Q: What does DD-RSH-CAM give for Sn incorporated on the S sublattice in Ge<sub>4</sub>Se<sub>3</sub>S (#2) (alloy with an ordered atomic arrangement)?
A: The Sn–Ge nearest-neighbour bond length for charge -1 is 2.70 Å, the off-center displacement of Sn (charge state -1) is 0.22 Å, the Sn–Ge nearest-neighbour bond length for charge -2 is 2.69 Å and the off-center displacement of Sn (charge state -2) is 0.14 Å.